DFT results

Crystal	Space group	Case	Functional	Result
HfVO4	Cmmm	neutral vanadium vacancy, 24-atom cell	DFT-PBEsol	electronic density of states near the Fermi level (within about 0.4 eV) 0.228 states/eV per atom; total magnetization of the cell 0.001 Bohr magnetons; largest atomic spin magnetic moment 0.000 Bohr magnetons
Pt4Ni4Ge3Si5	Pm	iron-for-nickel substitution (next to 4 Pt and 6 Si), 1 in 8	DFT-PBE	electronic density of states near the Fermi level (within about 0.4 eV) 0.280 states/eV per atom